DFT results

hexagonal Mg14AlGa [P-6m2, #187]; DFT (PBE); calculated energy band gap: 0.00 eV